Computed values

* subsurface interstitial C under the Ru(10-11) surface, 1.5 C atoms/nm², most stable site up to 2.15 Å deep: rev-vdW-DF2 height of C above the clean surface's top atoms -0.46 Å, distance from C to the nearest Ru 1.88 Å, Bader charge of C -0.68 e